DFT results

Q: What does hybrid DFT (HSE06) give for GaAl₄N₂P₃ [I-4m2]?
A: The calculated band gap Eg is 0.63 eV.

Task: estimate the hybrid DFT (HSE06) result for MgGeAs₂ [Pna2₁].
Answer: calculated band gap Eg 1.59 eV